crystal & symmetry & functional & bandgap computed using r2SCAN with SOC [eV] \\
\hline
Be2GaAl5Si2N10 & P21 & r²SCAN with spin-orbit coupling & 5.16 \\
tetragonal ordered Cd0.2Zn0.8Te & I-4m2 & r²SCAN with spin-orbit coupling & 1.32 \\